DFT results

Ta2MoO6 [P-31m] was studied in r²SCAN+U, where its modulus of rigidity equals 93.3 GPa, its E-modulus equals 241 GPa, its lateral contraction ratio ν equals 0.29, its crystallographic density D_x equals 8.58 g/cc, its bulk modulus B equals 182 GPa and its elastic anisotropy index Aᵁ equals 0.55.
Within r2SCAN, WIrPt [Imm2] is found to have a modulus of rigidity of 170 GPa, an E-modulus of 436 GPa, a lateral contraction ratio ν of 0.28, a crystallographic density D_x of 21.2 g/cc, a bulk modulus B of 331 GPa and an elastic anisotropy index Aᵁ of 0.64.
Within r2SCAN, SrCaBiF2 [I4mm] is found to have a modulus of rigidity of 24.5 GPa, an E-modulus of 63.3 GPa, a lateral contraction ratio ν of 0.29, a crystallographic density D_x of 5.66 g/cc, a bulk modulus B of 50.6 GPa and an elastic anisotropy index Aᵁ of 0.17.
Within r²SCAN+rVV10, Cs2SnS3 [C2/m] is found to have a modulus of rigidity of 5.5 GPa, an E-modulus of 15.0 GPa, a lateral contraction ratio ν of 0.36, a crystallographic density D_x of 3.73 g/cc, a bulk modulus B of 16.7 GPa and an elastic anisotropy index Aᵁ of 8.2.
Within r2SCAN, V4GeC2P [P-6m2] is found to have a modulus of rigidity of 122 GPa, an E-modulus of 308 GPa, a lateral contraction ratio ν of 0.26, a crystallographic density D_x of 6.04 g/cc, a bulk modulus B of 213 GPa and an elastic anisotropy index Aᵁ of 0.56.
Within r2SCAN, Sc2InC [R-3m] is found to have a modulus of rigidity of 53.2 GPa, an E-modulus of 133 GPa, a lateral contraction ratio ν of 0.25, a crystallographic density D_x of 4.86 g/cc, a bulk modulus B of 89.1 GPa and an elastic anisotropy index Aᵁ of 1.1.
Within r2SCAN, MnNi2Al3 [P4/mmm] is found to have a modulus of rigidity of 78.6 GPa, an E-modulus of 196 GPa, a lateral contraction ratio ν of 0.25, a crystallographic density D_x of 5.64 g/cc, a bulk modulus B of 131 GPa and an elastic anisotropy index Aᵁ of 2.1.
V6WRu [Amm2] was studied in r2SCAN, where its modulus of rigidity equals 55.6 GPa, its E-modulus equals 154 GPa, its lateral contraction ratio ν equals 0.39, its crystallographic density D_x equals 9.07 g/cc, its bulk modulus B equals 226 GPa and its elastic anisotropy index Aᵁ equals 1.1.
LaPtGeSi2 [I4mm] was studied in r2SCAN, where its modulus of rigidity equals 56.8 GPa, its E-modulus equals 146 GPa, its lateral contraction ratio ν equals 0.29, its crystallographic density D_x equals 8.06 g/cc, its bulk modulus B equals 115 GPa and its elastic anisotropy index Aᵁ equals 0.03.
W3CrB3 [Cmcm] was studied in r2SCAN, where its modulus of rigidity equals 199 GPa, its E-modulus equals 501 GPa, its lateral contraction ratio ν equals 0.26, its crystallographic density D_x equals 14.4 g/cc, its bulk modulus B equals 349 GPa and its elastic anisotropy index Aᵁ equals 0.44.
TaIr [P4/mmm] was studied in r2SCAN, where its modulus of rigidity equals 116 GPa, its E-modulus equals 309 GPa, its lateral contraction ratio ν equals 0.33, its crystallographic density D_x equals 19.6 g/cc, its bulk modulus B equals 296 GPa and its elastic anisotropy index Aᵁ equals 0.79.
Within r2SCAN, TmCrB4 [Pbam] is found to have a modulus of rigidity of 219 GPa, an E-modulus of 489 GPa, a lateral contraction ratio ν of 0.12, a crystallographic density D_x of 7.66 g/cc, a bulk modulus B of 211 GPa and an elastic anisotropy index Aᵁ of 0.06.